Relaxed structures from a DFT study of these cases:
- the reaction Al(OiPr)* + F* + iPrOH(g) → Al(OiPr)2* + HF(g) at a top Al atom (originally bonded to 6 F) on α-AlF3(01-12) at its sixfold site
- the reaction Al(OiPr)2* + F* → Al vacancy + AlF(OiPr)2(g) at a top Al atom (originally bonded to 6 F) on α-AlF3(01-12) at its sixfold site
- the reaction Al* + 3 F* → Al vacancy + AlF3(g) at a top Al atom (originally bonded to 6 F) on α-AlF3(01-12) at its sixfold site
- the reaction Al* + 3 F* + 2 iPrOH(g) → Al vacancy + AlF(OiPr)2(g) + 2 HF(g) at a top Al atom (originally bonded to 6 F) on α-AlF3(01-12) at its sixfold site
- the vacancy left by removing a top Al atom (originally bonded to 6 F) and 3 F on α-AlF3(01-12) at its sixfold site
- the etch reaction AlF3(s) + 2 iPrOH(g) → AlF(OiPr)2(g) + 2 HF(g) of bulk AlF3 (R-3c)
- a top Al atom (originally bonded to 6 F) carrying 1 OiPr (the surface has 1 F fewer) on α-AlF3(01-12) at its sixfold site
- a top Al atom (originally bonded to 6 F) carrying 2 OiPr (the surface has 2 F fewer) on α-AlF3(01-12) at its sixfold site

They can include metastable forms and reference structures, such as a clean host or a free molecule. Learned potentials proposed many of the starting structures, and made any amorphous part.

A slab (Al48C6F142H14O2), relaxed in r2SCAN+rVV10 with the first 56 atoms held:
212
Lattice="13.872 0 0 0.5614 13.8607 0 0 0 30" pbc="T T F"
F 6.68 0.451 6
F 13.616 0.451 6.001
F 3.353 3.916 6
F 10.285 3.914 6.001
F 6.958 7.379 6.001
F 13.898 7.383 6
F 3.633 10.847 6
F 10.57 10.849 6
F 1.965 0.369 7.363
F 8.901 0.369 7.363
F 3.991 1.794 7.396
F 10.927 1.794 7.397
F 5.574 3.834 7.363
F 12.509 3.834 7.362
F 0.663 5.26 7.395
F 7.6 5.259 7.396
F 2.246 7.3 7.363
F 9.181 7.299 7.362
F 4.272 8.725 7.396
F 11.207 8.725 7.395
F 5.854 10.765 7.363
F 12.791 10.765 7.363
F 0.944 12.19 7.396
F 7.88 12.19 7.396
Al 0.153 0.141 7.579
Al 7.089 0.141 7.579
Al 3.762 3.606 7.579
Al 10.697 3.606 7.58
Al 0.434 7.072 7.579
Al 7.37 7.071 7.579
Al 4.042 10.536 7.579
Al 10.978 10.537 7.579
Al 3.605 0.18 7.966
Al 10.541 0.18 7.967
Al 0.277 3.646 7.966
Al 7.214 3.645 7.967
Al 3.886 7.111 7.966
Al 10.822 7.111 7.965
Al 0.559 10.576 7.966
Al 7.494 10.576 7.966
F 6.93 1.913 8.076
F 13.866 1.913 8.076
F 2.002 3.298 8.083
F 8.938 3.297 8.086
F 3.603 5.378 8.076
F 10.539 5.378 8.075
F 5.611 6.763 8.085
F 12.546 6.763 8.082
F 7.211 8.843 8.075
F 14.147 8.843 8.077
F 2.283 10.227 8.084
F 9.219 10.228 8.083
F 3.883 12.308 8.076
F 10.819 12.308 8.077
F 5.891 13.693 8.084
F 12.827 13.693 8.084
F 4.143 3.339 9.42
F 11.072 3.346 9.436
F 0.813 6.801 9.421
F 7.749 6.8 9.42
F 4.424 10.268 9.416
F 11.344 10.277 9.446
F 1.095 13.732 9.42
F 8.028 13.732 9.422
F 3.294 0.606 9.615
F 10.24 0.583 9.626
F 6.904 4.073 9.613
F 13.84 4.075 9.612
F 3.572 7.535 9.615
F 10.514 7.53 9.619
F 7.186 11.009 9.61
F 14.109 11.004 9.611
F 5.459 0.6 10.88
F 12.393 0.585 10.899
F 0.677 2.015 10.865
F 7.603 2.012 10.873
F 2.137 4.067 10.867
F 9.071 4.058 10.899
F 4.278 5.484 10.885
F 11.215 5.481 10.904
F 5.737 7.527 10.878
F 12.675 7.528 10.884
F 0.951 8.944 10.867
F 7.879 8.944 10.863
F 2.41 10.994 10.851
F 9.349 10.997 10.913
F 4.557 12.414 10.879
F 11.495 12.401 10.907
Al 0.276 0.277 11.132
Al 7.211 0.274 11.138
Al 3.884 3.743 11.135
Al 0.554 7.207 11.136
Al 7.492 7.205 11.133
Al 4.157 10.674 11.127
Al 10.825 3.734 11.17
Al 11.1 10.672 11.188
Al 0.423 3.745 11.342
Al 7.355 3.742 11.342
Al 4.024 7.213 11.35
Al 0.697 10.674 11.335
Al 7.627 10.674 11.336
Al 3.747 0.282 11.351
Al 10.682 0.263 11.383
Al 10.962 7.211 11.36
F 3.496 2.045 11.617
F 10.435 2.026 11.621
F 5.599 3.421 11.604
F 12.551 3.41 11.608
F 7.103 5.506 11.61
F 14.044 5.509 11.615
F 2.271 6.888 11.613
F 9.206 6.889 11.615
F 3.772 8.976 11.611
F 10.708 8.972 11.633
F 12.826 10.343 11.617
F 5.87 10.351 11.593
F 7.375 12.438 11.612
F 14.331 12.437 11.613
F 2.556 13.819 11.613
F 9.483 13.812 11.621
F 6.906 0.742 12.876
F 13.85 0.762 12.861
F 3.583 4.207 12.875
F 10.544 4.198 12.902
F 7.183 7.667 12.868
F 14.124 7.682 12.874
F 3.834 11.14 12.861
F 10.819 11.14 12.945
F 1.125 10.386 13.042
F 7.997 10.377 13.042
F 4.143 0.011 13.072
F 0.851 3.48 13.053
F 7.722 3.453 13.056
F 4.408 6.948 13.073
F 11.351 6.962 13.085
F 11.606 13.78 13.108
F 11.231 2.095 14.225
F 5.99 11.037 14.338
F 12.976 11.041 14.344
F 1.255 12.549 14.345
F 2.144 0.641 14.424
F 4.275 2.145 14.431
F 5.732 4.1 14.431
F 12.707 4.095 14.367
F 0.953 5.626 14.407
F 7.871 5.595 14.389
F 2.402 7.582 14.441
F 4.551 9.077 14.431
F 8.127 12.525 14.399
Al 0.404 0.425 14.495
Al 7.317 0.405 14.52
F 9.054 0.604 14.475
Al 3.992 3.884 14.522
Al 7.587 7.329 14.513
Al 0.658 7.364 14.522
F 9.328 7.551 14.461
F 11.468 9.087 14.489
Al 4.258 10.814 14.503
Al 10.967 3.818 14.571
Al 11.21 10.859 14.64
Al 3.899 0.394 14.917
Al 7.506 3.848 14.883
Al 0.569 3.878 14.886
Al 4.168 7.329 14.918
Al 11.102 7.317 14.926
Al 0.843 10.816 14.85
Al 7.736 10.773 14.856
Al 10.841 0.402 14.962
F 9.286 3.521 15.032
F 9.502 10.469 15.035
F 5.69 0.087 15.107
F 12.68 0.104 15.112
F 0.284 2.075 15.102
F 7.178 2.051 15.132
F 2.368 3.569 15.104
F 3.859 5.53 15.128
F 10.817 5.506 15.118
F 5.963 6.997 15.093
F 12.914 7.034 15.114
F 0.528 9.016 15.127
F 7.425 8.974 15.105
F 2.636 10.492 15.082
F 4.147 12.453 15.13
O 11.111 12.471 15.478
H 11.383 3.13 16.389
F 7.379 11.149 16.447
F 0.578 11.276 16.439
F 3.601 0.805 16.503
O 10.627 1.173 16.507
F 0.273 4.279 16.479
F 7.253 4.257 16.481
F 3.892 7.734 16.508
F 10.815 7.674 16.533
H 12.455 10.422 16.643
H 10.698 10.07 16.955
C 11.222 12.204 16.957
C 11.094 2.296 17.148
C 11.541 10.734 17.16
H 13.146 1.6 17.279
H 12.064 12.81 17.288
H 9.119 11.949 17.375
H 9.104 3.098 17.494
H 9.705 13.636 17.483
C 9.948 12.592 17.666
C 12.38 2.036 17.917
C 10.025 2.903 18.039
H 11.783 10.563 18.21
H 12.78 2.955 18.343
H 10.373 3.836 18.485
H 12.155 1.333 18.722
H 10.1 12.476 18.742
H 9.807 2.197 18.843

A slab (Al48C6F142H14O2), relaxed in r2SCAN+rVV10 with the first 56 atoms held:
212
Lattice="13.872 0 0 0.5614 13.8607 0 0 0 30" pbc="T T F"
F 6.68 0.451 6
F 13.616 0.451 6.001
F 3.353 3.916 6
F 10.285 3.914 6.001
F 6.958 7.379 6.001
F 13.898 7.383 6
F 3.633 10.847 6
F 10.57 10.849 6
F 1.965 0.369 7.363
F 8.901 0.369 7.363
F 3.991 1.794 7.396
F 10.927 1.794 7.397
F 5.574 3.834 7.363
F 12.509 3.834 7.362
F 0.663 5.26 7.395
F 7.6 5.259 7.396
F 2.246 7.3 7.363
F 9.181 7.299 7.362
F 4.272 8.725 7.396
F 11.207 8.725 7.395
F 5.854 10.765 7.363
F 12.791 10.765 7.363
F 0.944 12.19 7.396
F 7.88 12.19 7.396
Al 0.153 0.141 7.579
Al 7.089 0.141 7.579
Al 3.762 3.606 7.579
Al 10.697 3.606 7.58
Al 0.434 7.072 7.579
Al 7.37 7.071 7.579
Al 4.042 10.536 7.579
Al 10.978 10.537 7.579
Al 3.605 0.18 7.966
Al 10.541 0.18 7.967
Al 0.277 3.646 7.966
Al 7.214 3.645 7.967
Al 3.886 7.111 7.966
Al 10.822 7.111 7.965
Al 0.559 10.576 7.966
Al 7.494 10.576 7.966
F 6.93 1.913 8.076
F 13.866 1.913 8.076
F 2.002 3.298 8.083
F 8.938 3.297 8.086
F 3.603 5.378 8.076
F 10.539 5.378 8.075
F 5.611 6.763 8.085
F 12.546 6.763 8.082
F 7.211 8.843 8.075
F 14.147 8.843 8.077
F 2.283 10.227 8.084
F 9.219 10.228 8.083
F 3.883 12.308 8.076
F 10.819 12.308 8.077
F 5.891 13.693 8.084
F 12.827 13.693 8.084
F 4.143 3.339 9.421
F 11.071 3.343 9.434
F 0.813 6.8 9.42
F 7.749 6.8 9.418
F 4.424 10.268 9.415
F 11.345 10.28 9.444
F 1.092 13.734 9.424
F 8.028 13.734 9.425
F 3.297 0.606 9.617
F 10.245 0.58 9.63
F 6.904 4.069 9.615
F 13.841 4.076 9.612
F 3.57 7.535 9.614
F 10.51 7.533 9.616
F 7.184 11.01 9.61
F 14.109 11.006 9.61
F 2.41 10.995 10.846
F 5.461 0.601 10.89
F 12.395 0.586 10.909
F 0.676 2.014 10.869
F 7.604 2.012 10.879
F 2.137 4.068 10.868
F 9.069 4.055 10.898
F 4.276 5.484 10.884
F 11.212 5.479 10.894
F 5.735 7.527 10.873
F 12.674 7.526 10.875
F 0.952 8.944 10.862
F 7.878 8.944 10.862
F 9.348 10.996 10.908
F 4.557 12.415 10.879
F 11.499 12.402 10.916
Al 0.276 0.276 11.139
Al 7.215 0.274 11.143
Al 3.884 3.743 11.136
Al 0.552 7.207 11.133
Al 7.49 7.205 11.131
Al 4.156 10.675 11.126
Al 10.824 3.733 11.165
Al 11.1 10.672 11.185
Al 0.424 3.745 11.34
Al 7.354 3.742 11.346
Al 4.022 7.214 11.348
Al 0.698 10.673 11.334
Al 7.627 10.675 11.334
Al 3.747 0.282 11.353
Al 10.685 0.263 11.396
Al 10.96 7.21 11.352
F 3.494 2.045 11.617
F 10.437 2.026 11.627
F 5.597 3.42 11.604
F 12.551 3.41 11.604
F 7.101 5.507 11.607
F 14.044 5.509 11.615
F 2.27 6.889 11.612
F 9.205 6.889 11.611
F 3.77 8.977 11.609
F 10.709 8.972 11.628
F 12.826 10.34 11.615
F 5.87 10.351 11.591
F 7.376 12.438 11.613
F 14.332 12.435 11.616
F 2.556 13.819 11.616
F 9.486 13.81 11.625
F 6.922 0.74 12.885
F 13.85 0.759 12.872
F 3.591 4.204 12.879
F 10.542 4.194 12.892
F 7.178 7.663 12.866
F 14.119 7.686 12.869
F 3.83 11.141 12.859
F 10.815 11.137 12.94
F 0.858 3.473 13.049
F 1.13 10.385 13.039
F 7.995 10.377 13.039
F 4.137 0.012 13.076
F 7.706 3.464 13.065
F 4.409 6.948 13.07
F 11.353 6.96 13.072
F 11.604 13.797 13.129
F 11.261 2.11 14.287
F 12.711 4.125 14.33
F 5.987 11.041 14.326
F 12.977 11.028 14.328
F 1.25 12.553 14.347
F 2.139 0.647 14.444
F 4.273 2.143 14.429
F 0.964 5.629 14.396
F 7.868 5.597 14.404
F 2.4 7.59 14.425
F 9.324 7.561 14.444
F 4.549 9.078 14.425
F 8.136 12.524 14.4
Al 0.399 0.429 14.51
Al 7.325 0.403 14.532
F 9.063 0.605 14.525
Al 3.99 3.883 14.529
F 5.731 4.102 14.479
Al 7.583 7.33 14.512
Al 0.657 7.365 14.515
F 11.471 9.076 14.467
Al 4.256 10.815 14.501
Al 10.965 3.83 14.56
Al 11.209 10.842 14.629
Al 0.84 10.817 14.847
Al 3.902 0.393 14.919
Al 7.513 3.845 14.904
Al 0.571 3.882 14.869
Al 4.162 7.331 14.912
Al 11.098 7.318 14.908
Al 7.732 10.773 14.851
Al 10.843 0.385 15.01
F 9.291 3.515 15.011
F 9.498 10.454 15.027
F 5.694 0.081 15.105
F 0.267 2.083 15.112
F 7.173 2.052 15.132
F 2.365 3.564 15.104
F 3.844 5.534 15.122
F 10.8 5.519 15.085
F 5.956 7 15.093
F 12.913 7.028 15.103
F 0.527 9.014 15.126
F 7.417 8.975 15.1
F 2.634 10.493 15.082
F 4.144 12.453 15.13
F 12.684 0.099 15.151
O 11.116 12.435 15.48
H 11.858 3.602 16.359
F 7.352 11.153 16.436
F 0.572 11.273 16.435
F 3.624 0.793 16.511
F 0.263 4.294 16.459
F 7.302 4.255 16.507
F 3.878 7.736 16.501
F 10.814 7.667 16.517
O 10.606 1.115 16.558
H 12.455 10.367 16.609
H 10.706 10.003 16.94
C 11.213 12.141 16.953
C 11.546 10.671 17.139
H 10.245 3.62 17.229
C 11.289 3.31 17.261
H 9.108 11.856 17.332
H 12.048 12.747 17.304
H 12.464 1.525 17.367
C 11.404 1.806 17.482
H 9.678 13.545 17.497
C 9.926 12.498 17.654
H 11.81 3.891 18.023
H 11.804 10.496 18.185
H 10.06 12.348 18.728
C 10.972 1.468 18.902
H 9.924 1.74 19.048
H 11.081 0.401 19.095
H 11.578 2.009 19.631

A slab (Al48C6F142H14O2), relaxed in r2SCAN+rVV10 with the first 56 atoms held:
212
Lattice="13.872 0 0 0.5614 13.8607 0 0 0 30" pbc="T T F"
F 6.68 0.451 6
F 13.616 0.451 6.001
F 3.353 3.916 6
F 10.285 3.914 6.001
F 6.958 7.379 6.001
F 13.898 7.383 6
F 3.633 10.847 6
F 10.57 10.849 6
F 1.965 0.369 7.363
F 8.901 0.369 7.363
F 3.991 1.794 7.396
F 10.927 1.794 7.397
F 5.574 3.834 7.363
F 12.509 3.834 7.362
F 0.663 5.26 7.395
F 7.6 5.259 7.396
F 2.246 7.3 7.363
F 9.181 7.299 7.362
F 4.272 8.725 7.396
F 11.207 8.725 7.395
F 5.854 10.765 7.363
F 12.791 10.765 7.363
F 0.944 12.19 7.396
F 7.88 12.19 7.396
Al 0.153 0.141 7.579
Al 7.089 0.141 7.579
Al 3.762 3.606 7.579
Al 10.697 3.606 7.58
Al 0.434 7.072 7.579
Al 7.37 7.071 7.579
Al 4.042 10.536 7.579
Al 10.978 10.537 7.579
Al 3.605 0.18 7.966
Al 10.541 0.18 7.967
Al 0.277 3.646 7.966
Al 7.214 3.645 7.967
Al 3.886 7.111 7.966
Al 10.822 7.111 7.965
Al 0.559 10.576 7.966
Al 7.494 10.576 7.966
F 6.93 1.913 8.076
F 13.866 1.913 8.076
F 2.002 3.298 8.083
F 8.938 3.297 8.086
F 3.603 5.378 8.076
F 10.539 5.378 8.075
F 5.611 6.763 8.085
F 12.546 6.763 8.082
F 7.211 8.843 8.075
F 14.147 8.843 8.077
F 2.283 10.227 8.084
F 9.219 10.228 8.083
F 3.883 12.308 8.076
F 10.819 12.308 8.077
F 5.891 13.693 8.084
F 12.827 13.693 8.084
F 4.149 3.338 9.418
F 11.078 3.337 9.429
F 0.811 6.802 9.416
F 7.75 6.796 9.416
F 4.42 10.264 9.41
F 11.344 10.284 9.447
F 8.039 13.731 9.422
F 1.084 13.752 9.446
F 3.289 0.609 9.613
F 10.261 0.578 9.639
F 6.904 4.066 9.615
F 13.834 4.064 9.612
F 3.568 7.535 9.613
F 10.509 7.536 9.616
F 7.18 11.014 9.605
F 14.095 11.004 9.607
F 2.139 4.069 10.85
F 2.398 10.988 10.837
F 5.463 0.593 10.865
F 12.4 0.597 10.929
F 0.669 2.017 10.927
F 7.612 2.01 10.875
F 9.073 4.049 10.88
F 4.279 5.485 10.88
F 11.211 5.484 10.889
F 5.735 7.524 10.87
F 12.667 7.536 10.879
F 0.944 8.945 10.852
F 7.874 8.941 10.854
F 9.346 10.998 10.895
F 4.551 12.412 10.865
F 11.503 12.406 10.943
Al 7.22 0.272 11.138
Al 3.887 3.742 11.131
Al 10.826 3.735 11.146
Al 0.549 7.214 11.127
Al 7.488 7.201 11.127
Al 4.147 10.675 11.119
Al 0.276 0.274 11.187
Al 11.092 10.675 11.187
Al 3.749 0.28 11.343
Al 7.359 3.736 11.349
Al 0.425 3.758 11.338
Al 4.021 7.214 11.346
Al 0.686 10.672 11.329
Al 7.623 10.673 11.324
Al 10.701 0.267 11.42
Al 10.957 7.215 11.356
F 3.502 2.044 11.611
F 10.448 2.032 11.649
F 5.603 3.419 11.607
F 12.545 3.43 11.616
F 7.108 5.5 11.606
F 14.033 5.523 11.592
F 2.267 6.891 11.609
F 9.204 6.887 11.61
F 3.768 8.977 11.605
F 10.698 8.975 11.635
F 12.812 10.338 11.62
F 5.864 10.351 11.578
F 7.384 12.436 11.61
F 14.325 12.425 11.614
F 2.561 13.817 11.625
F 9.501 13.814 11.634
F 3.797 11.141 12.844
F 6.897 0.741 12.864
F 13.827 0.7 12.939
F 3.59 4.214 12.866
F 10.514 4.215 12.872
F 7.181 7.652 12.86
F 14.115 7.687 12.864
F 10.786 11.141 12.948
F 0.864 3.561 13.038
F 1.089 10.361 13.035
F 8.011 10.37 13.022
F 7.742 3.457 13.067
F 4.41 6.963 13.068
F 11.336 6.962 13.086
F 4.722 13.852 13.056
F 11.709 13.814 13.165
F 5.968 11.048 14.199
F 9.081 0.581 14.331
F 1.173 12.518 14.315
F 2.151 0.592 14.401
F 4.26 2.143 14.387
F 11.255 2.145 14.398
F 5.744 4.074 14.45
F 12.688 4.147 14.38
F 7.868 5.585 14.395
F 0.964 5.654 14.413
F 2.4 7.604 14.422
F 12.925 11.021 14.383
F 8.124 12.511 14.419
Al 7.356 0.402 14.499
Al 4.002 3.884 14.511
Al 10.951 3.867 14.509
Al 7.575 7.315 14.508
Al 0.655 7.381 14.512
F 9.317 7.544 14.476
F 4.548 9.086 14.452
F 11.429 9.089 14.5
Al 4.248 10.821 14.481
Al 0.384 0.417 14.619
Al 11.152 10.851 14.639
Al 0.809 10.808 14.835
Al 7.676 10.765 14.817
Al 3.912 0.393 14.883
Al 7.523 3.837 14.914
Al 0.583 3.918 14.864
Al 4.16 7.333 14.915
Al 11.093 7.326 14.934
Al 10.88 0.369 15.025
F 0.333 2.162 14.985
F 5.712 0.107 15.074
F 7.237 2.04 15.136
F 2.386 3.597 15.111
F 9.319 3.555 15.078
F 3.868 5.537 15.104
F 10.813 5.516 15.131
F 5.953 6.991 15.095
F 12.905 7.042 15.098
F 0.515 9.014 15.125
F 7.393 8.967 15.062
F 2.62 10.511 15.06
F 9.444 10.454 15.06
F 4.171 12.445 15.142
O 12.719 0.233 15.549
O 11.042 12.437 15.497
F 10.261 1.072 16.432
F 7.151 11.101 16.373
F 3.665 0.808 16.482
F 0.278 4.291 16.467
F 7.249 4.264 16.5
F 3.866 7.718 16.507
F 10.82 7.681 16.543
F 0.577 11.199 16.452
H 1.789 13.152 16.468
H 1.333 1.079 16.78
H 10.732 10.03 16.936
H 12.439 10.639 16.931
C 0.826 0.144 17.024
C 13.181 0.237 16.989
C 10.94 12.215 16.98
H 8.826 11.761 17.232
H 9.235 13.502 17.216
H 13.112 2.372 17.313
C 11.418 10.809 17.286
H 11.626 12.932 17.414
H 13.36 13.171 17.406
C 9.562 12.506 17.515
C 12.732 1.454 17.766
H 11.655 1.514 17.865
H 1.695 13.788 18.047
H 11.456 10.662 18.367
H 9.622 12.515 18.606
H 13.172 1.385 18.763
